Crystal, Symmetry, System, Functional, Remark, Result
LaBiMn4O12, P-31m, temperature: 300, Boltzmann equation in the hybrid HSE06, without scattering by spins, "HSE06-BTE ⟨κl⟩ at room temperature 9.03 W/m-K; smallest eigenvalue of κ_lat (HSE06, phonon BTE, T = 300 K) 5.08 W/m-K; max/min LTC anisotropy at room temperature (DFT-HSE06 + BTE) 2.17"
Si2Se, Cmcm, temperature: 300, Boltzmann equation in the hybrid HSE06+D3, -, "HSE06-BTE ⟨κl⟩ at room temperature 18.86 W/m-K; smallest eigenvalue of κ_lat (HSE06, phonon BTE, T = 300 K) 2.32 W/m-K; max/min LTC anisotropy at room temperature (DFT-HSE06 + BTE) 11.76; HSE06-BTE average phonon linewidth normalized by frequency at room temperature 0.69 %; fractional contribution of the wave-like channel to κph at room temperature (BTE, HSE06 force constants) 0.35 %"
Ag2CuSbS4, I-4, temperature: 300, Boltzmann equation in the hybrid HSE06, -, "HSE06-BTE ⟨κl⟩ at room temperature 0.86 W/m-K; smallest eigenvalue of κ_lat (HSE06, phonon BTE, T = 300 K) 0.81 W/m-K; max/min LTC anisotropy at room temperature (DFT-HSE06 + BTE) 1.10; HSE06-BTE average phonon linewidth normalized by frequency at room temperature 5.40 %; fractional contribution of the wave-like channel to κph at room temperature (BTE, HSE06 force constants) 14.00 %"
MgHg2Te3, Imm2, temperature: 300, Boltzmann equation in the hybrid HSE06, -, "HSE06-BTE ⟨κl⟩ at room temperature 1.22 W/m-K; smallest eigenvalue of κ_lat (HSE06, phonon BTE, T = 300 K) 1.07 W/m-K; max/min LTC anisotropy at room temperature (DFT-HSE06 + BTE) 1.27; HSE06-BTE average phonon linewidth normalized by frequency at room temperature 4.93 %; fractional contribution of the wave-like channel to κph at room temperature (BTE, HSE06 force constants) 5.60 %"
InO, I4/mmm, temperature: 300, Boltzmann equation in the hybrid HSE06, -, "HSE06-BTE ⟨κl⟩ at room temperature 22.69 W/m-K; smallest eigenvalue of κ_lat (HSE06, phonon BTE, T = 300 K) 20.24 W/m-K; max/min LTC anisotropy at room temperature (DFT-HSE06 + BTE) 1.18; HSE06-BTE average phonon linewidth normalized by frequency at room temperature 2.08 %; fractional contribution of the wave-like channel to κph at room temperature (BTE, HSE06 force constants) 1.14 %"
Cd6PdO8, Fm-3m, temperature: 300, Boltzmann equation in the hybrid HSE06, -, "HSE06-BTE ⟨κl⟩ at room temperature 4.69 W/m-K; smallest eigenvalue of κ_lat (HSE06, phonon BTE, T = 300 K) 4.69 W/m-K; max/min LTC anisotropy at room temperature (DFT-HSE06 + BTE) 1.00; HSE06-BTE average phonon linewidth normalized by frequency at room temperature 4.07 %; fractional contribution of the wave-like channel to κph at room temperature (BTE, HSE06 force constants) 8.84 %"
Ba2Zr7O16, R-3, temperature: 300, Boltzmann equation in the hybrid HSE06, -, "HSE06-BTE ⟨κl⟩ at room temperature 4.79 W/m-K; smallest eigenvalue of κ_lat (HSE06, phonon BTE, T = 300 K) 4.34 W/m-K; max/min LTC anisotropy at room temperature (DFT-HSE06 + BTE) 1.31; HSE06-BTE average phonon linewidth normalized by frequency at room temperature 2.68 %; fractional contribution of the wave-like channel to κph at room temperature (BTE, HSE06 force constants) 14.64 %"
ordered Mg0.25Hg0.5Cd0.25Te, I-42m, temperature: 300, Boltzmann equation in the hybrid HSE06, -, "HSE06-BTE ⟨κl⟩ at room temperature 1.26 W/m-K; smallest eigenvalue of κ_lat (HSE06, phonon BTE, T = 300 K) 1.06 W/m-K; max/min LTC anisotropy at room temperature (DFT-HSE06 + BTE) 1.29; HSE06-BTE average phonon linewidth normalized by frequency at room temperature 3.81 %; fractional contribution of the wave-like channel to κph at room temperature (BTE, HSE06 force constants) 5.82 %"
wurtsalt ZnZrN2, P3m1, temperature: 300, Boltzmann equation in the hybrid HSE06, -, "HSE06-BTE ⟨κl⟩ at room temperature 9.27 W/m-K; smallest eigenvalue of κ_lat (HSE06, phonon BTE, T = 300 K) 8.87 W/m-K; max/min LTC anisotropy at room temperature (DFT-HSE06 + BTE) 1.07; HSE06-BTE average phonon linewidth normalized by frequency at room temperature 3.00 %; fractional contribution of the wave-like channel to κph at room temperature (BTE, HSE06 force constants) 2.00 %"
Ag2InGaTe2Se2, C2, temperature: 300, Boltzmann equation in the hybrid HSE06, -, "HSE06-BTE ⟨κl⟩ at room temperature 0.92 W/m-K; smallest eigenvalue of κ_lat (HSE06, phonon BTE, T = 300 K) 0.83 W/m-K; max/min LTC anisotropy at room temperature (DFT-HSE06 + BTE) 1.24; HSE06-BTE average phonon linewidth normalized by frequency at room temperature 5.42 %; fractional contribution of the wave-like channel to κph at room temperature (BTE, HSE06 force constants) 10.24 %"
HfVO4, C2/m, temperature: 300, Boltzmann equation in the hybrid HSE06, without scattering by spins, "HSE06-BTE ⟨κl⟩ at room temperature 7.84 W/m-K; smallest eigenvalue of κ_lat (HSE06, phonon BTE, T = 300 K) 5.48 W/m-K; max/min LTC anisotropy at room temperature (DFT-HSE06 + BTE) 1.90"
ordered Mg0.5Zn0.5O, P3m1, temperature: 300, Boltzmann equation in the hybrid HSE06, -, "HSE06-BTE ⟨κl⟩ at room temperature 49.58 W/m-K; smallest eigenvalue of κ_lat (HSE06, phonon BTE, T = 300 K) 38.19 W/m-K; max/min LTC anisotropy at room temperature (DFT-HSE06 + BTE) 1.45; HSE06-BTE average phonon linewidth normalized by frequency at room temperature 0.83 %; fractional contribution of the wave-like channel to κph at room temperature (BTE, HSE06 force constants) 0.22 %"
Mg2GaSbO6, R3, temperature: 300, Boltzmann equation in the hybrid HSE06, -, "HSE06-BTE ⟨κl⟩ at room temperature 11.76 W/m-K; smallest eigenvalue of κ_lat (HSE06, phonon BTE, T = 300 K) 11.26 W/m-K; max/min LTC anisotropy at room temperature (DFT-HSE06 + BTE) 1.13; HSE06-BTE average phonon linewidth normalized by frequency at room temperature 1.27 %; fractional contribution of the wave-like channel to κph at room temperature (BTE, HSE06 force constants) 2.55 %"
NbCl4, C2/m, temperature: 300, Boltzmann equation in the hybrid HSE06+D3, -, "HSE06-BTE ⟨κl⟩ at room temperature 2.95 W/m-K; smallest eigenvalue of κ_lat (HSE06, phonon BTE, T = 300 K) 0.77 W/m-K; max/min LTC anisotropy at room temperature (DFT-HSE06 + BTE) 9.24; HSE06-BTE average phonon linewidth normalized by frequency at room temperature 2.35 %; fractional contribution of the wave-like channel to κph at room temperature (BTE, HSE06 force constants) 5.92 %"
Ca2Ti3O8, C2/m, temperature: 300, Boltzmann equation in the hybrid HSE06, -, "HSE06-BTE ⟨κl⟩ at room temperature 3.26 W/m-K; smallest eigenvalue of κ_lat (HSE06, phonon BTE, T = 300 K) 2.91 W/m-K; max/min LTC anisotropy at room temperature (DFT-HSE06 + BTE) 1.25; HSE06-BTE average phonon linewidth normalized by frequency at room temperature 6.85 %; fractional contribution of the wave-like channel to κph at room temperature (BTE, HSE06 force constants) 24.34 %"
MgTiN2, P2/c, temperature: 300, Boltzmann equation in the hybrid HSE06, -, "HSE06-BTE ⟨κl⟩ at room temperature 6.84 W/m-K; smallest eigenvalue of κ_lat (HSE06, phonon BTE, T = 300 K) 4.50 W/m-K; max/min LTC anisotropy at room temperature (DFT-HSE06 + BTE) 1.82; HSE06-BTE average phonon linewidth normalized by frequency at room temperature 4.57 %; fractional contribution of the wave-like channel to κph at room temperature (BTE, HSE06 force constants) 10.32 %"
ordered Mg0.5Cd0.5Te, P-4m2, temperature: 300, Boltzmann equation in the hybrid HSE06, -, "HSE06-BTE ⟨κl⟩ at room temperature 6.37 W/m-K; smallest eigenvalue of κ_lat (HSE06, phonon BTE, T = 300 K) 5.72 W/m-K; max/min LTC anisotropy at room temperature (DFT-HSE06 + BTE) 1.17; HSE06-BTE average phonon linewidth normalized by frequency at room temperature 1.10 %; fractional contribution of the wave-like channel to κph at room temperature (BTE, HSE06 force constants) 0.65 %"
ZrOTe, P4/nmm, temperature: 300, Boltzmann equation in the hybrid HSE06+D3, relaxed again to a c axis 8% shorter than its try's, "HSE06-BTE ⟨κl⟩ at room temperature 11.32 W/m-K; smallest eigenvalue of κ_lat (HSE06, phonon BTE, T = 300 K) 2.81 W/m-K; max/min LTC anisotropy at room temperature (DFT-HSE06 + BTE) 5.55; HSE06-BTE average phonon linewidth normalized by frequency at room temperature 1.26 %; fractional contribution of the wave-like channel to κph at room temperature (BTE, HSE06 force constants) 0.93 %"
inverse trirutile Cr2WO6, P42/mnm, temperature: 300, Boltzmann equation in the hybrid HSE06, without scattering by spins, "HSE06-BTE ⟨κl⟩ at room temperature 24.93 W/m-K; smallest eigenvalue of κ_lat (HSE06, phonon BTE, T = 300 K) 24.59 W/m-K; max/min LTC anisotropy at room temperature (DFT-HSE06 + BTE) 1.04"
ordered Mg0.5Hg0.5SiP2, I-4, temperature: 300, Boltzmann equation in the hybrid HSE06, -, "HSE06-BTE ⟨κl⟩ at room temperature 7.57 W/m-K; smallest eigenvalue of κ_lat (HSE06, phonon BTE, T = 300 K) 7.35 W/m-K; max/min LTC anisotropy at room temperature (DFT-HSE06 + BTE) 1.04; HSE06-BTE average phonon linewidth normalized by frequency at room temperature 1.08 %; fractional contribution of the wave-like channel to κph at room temperature (BTE, HSE06 force constants) 1.51 %"
Ca4OF6, P4_2/nmc, temperature: 300, Boltzmann equation in the hybrid HSE06, -, "HSE06-BTE ⟨κl⟩ at room temperature 4.56 W/m-K; smallest eigenvalue of κ_lat (HSE06, phonon BTE, T = 300 K) 4.40 W/m-K; max/min LTC anisotropy at room temperature (DFT-HSE06 + BTE) 1.06; HSE06-BTE average phonon linewidth normalized by frequency at room temperature 2.75 %; fractional contribution of the wave-like channel to κph at room temperature (BTE, HSE06 force constants) 16.52 %"
CdGaSbTe, R3m, temperature: 300, Boltzmann equation in the hybrid HSE06, -, "HSE06-BTE ⟨κl⟩ at room temperature 8.01 W/m-K; smallest eigenvalue of κ_lat (HSE06, phonon BTE, T = 300 K) 6.88 W/m-K; max/min LTC anisotropy at room temperature (DFT-HSE06 + BTE) 1.25; HSE06-BTE average phonon linewidth normalized by frequency at room temperature 0.98 %; fractional contribution of the wave-like channel to κph at room temperature (BTE, HSE06 force constants) 0.50 %"
defect chalcopyrite ZnGa2Te4, -, temperature: 300, Boltzmann equation in the hybrid HSE06, -, "HSE06-BTE ⟨κl⟩ at room temperature 5.25 W/m-K; smallest eigenvalue of κ_lat (HSE06, phonon BTE, T = 300 K) 4.88 W/m-K; max/min LTC anisotropy at room temperature (DFT-HSE06 + BTE) 1.23; HSE06-BTE average phonon linewidth normalized by frequency at room temperature 0.84 %; fractional contribution of the wave-like channel to κph at room temperature (BTE, HSE06 force constants) 0.77 %"
Ca3AlAs3, Pnma, temperature: 300, Boltzmann equation in the hybrid HSE06, -, "HSE06-BTE ⟨κl⟩ at room temperature 2.21 W/m-K; smallest eigenvalue of κ_lat (HSE06, phonon BTE, T = 300 K) 1.45 W/m-K; max/min LTC anisotropy at room temperature (DFT-HSE06 + BTE) 2.40; HSE06-BTE average phonon linewidth normalized by frequency at room temperature 1.42 %; fractional contribution of the wave-like channel to κph at room temperature (BTE, HSE06 force constants) 10.42 %"
Lu2Hf2O7, C2/m, temperature: 300, Boltzmann equation in the hybrid HSE06, -, "HSE06-BTE ⟨κl⟩ at room temperature 5.51 W/m-K; smallest eigenvalue of κ_lat (HSE06, phonon BTE, T = 300 K) 5.33 W/m-K; max/min LTC anisotropy at room temperature (DFT-HSE06 + BTE) 1.09; HSE06-BTE average phonon linewidth normalized by frequency at room temperature 3.08 %; fractional contribution of the wave-like channel to κph at room temperature (BTE, HSE06 force constants) 5.64 %"
Mn3TeO6, R-3, temperature: 300, Boltzmann equation in the hybrid HSE06, without scattering by spins, "HSE06-BTE ⟨κl⟩ at room temperature 3.33 W/m-K; smallest eigenvalue of κ_lat (HSE06, phonon BTE, T = 300 K) 3.15 W/m-K; max/min LTC anisotropy at room temperature (DFT-HSE06 + BTE) 1.08"
Hg3BeTe4, P-43m, temperature: 300, Boltzmann equation in the hybrid HSE06, -, "HSE06-BTE ⟨κl⟩ at room temperature 1.45 W/m-K; smallest eigenvalue of κ_lat (HSE06, phonon BTE, T = 300 K) 1.45 W/m-K; max/min LTC anisotropy at room temperature (DFT-HSE06 + BTE) 1.00; HSE06-BTE average phonon linewidth normalized by frequency at room temperature 4.04 %; fractional contribution of the wave-like channel to κph at room temperature (BTE, HSE06 force constants) 6.46 %"
Cd6PtO8, Fm-3m, temperature: 300, Boltzmann equation in the hybrid HSE06, -, "HSE06-BTE ⟨κl⟩ at room temperature 4.70 W/m-K; smallest eigenvalue of κ_lat (HSE06, phonon BTE, T = 300 K) 4.70 W/m-K; max/min LTC anisotropy at room temperature (DFT-HSE06 + BTE) 1.00; HSE06-BTE average phonon linewidth normalized by frequency at room temperature 4.11 %; fractional contribution of the wave-like channel to κph at room temperature (BTE, HSE06 force constants) 8.46 %"
Ag2ZnSiTe4, I-4, temperature: 300, Boltzmann equation in the hybrid HSE06, -, "HSE06-BTE ⟨κl⟩ at room temperature 1.40 W/m-K; smallest eigenvalue of κ_lat (HSE06, phonon BTE, T = 300 K) 1.38 W/m-K; max/min LTC anisotropy at room temperature (DFT-HSE06 + BTE) 1.03; HSE06-BTE average phonon linewidth normalized by frequency at room temperature 3.55 %; fractional contribution of the wave-like channel to κph at room temperature (BTE, HSE06 force constants) 6.21 %"
YGaTeO6, P-31c, temperature: 300, Boltzmann equation in the hybrid HSE06, -, "HSE06-BTE ⟨κl⟩ at room temperature 10.66 W/m-K; smallest eigenvalue of κ_lat (HSE06, phonon BTE, T = 300 K) 8.77 W/m-K; max/min LTC anisotropy at room temperature (DFT-HSE06 + BTE) 1.32; HSE06-BTE average phonon linewidth normalized by frequency at room temperature 1.24 %; fractional contribution of the wave-like channel to κph at room temperature (BTE, HSE06 force constants) 3.35 %"
Y2BeO4, Pnma, temperature: 300, Boltzmann equation in the hybrid HSE06, -, "HSE06-BTE ⟨κl⟩ at room temperature 4.15 W/m-K; smallest eigenvalue of κ_lat (HSE06, phonon BTE, T = 300 K) 3.58 W/m-K; max/min LTC anisotropy at room temperature (DFT-HSE06 + BTE) 1.46; HSE06-BTE average phonon linewidth normalized by frequency at room temperature 4.22 %; fractional contribution of the wave-like channel to κph at room temperature (BTE, HSE06 force constants) 12.74 %"
ordered AlSb0.75As0.25, I-42m, temperature: 300, Boltzmann equation in the hybrid HSE06, -, "HSE06-BTE ⟨κl⟩ at room temperature 40.68 W/m-K; smallest eigenvalue of κ_lat (HSE06, phonon BTE, T = 300 K) 37.64 W/m-K; max/min LTC anisotropy at room temperature (DFT-HSE06 + BTE) 1.12; HSE06-BTE average phonon linewidth normalized by frequency at room temperature 0.20 %; fractional contribution of the wave-like channel to κph at room temperature (BTE, HSE06 force constants) 0.00 %"